RbNaTiO$_{3}$ [#15] by r2SCAN+rVV10 => calculated smallest valence-to-conduction band separation at the same k-point 4.13 eV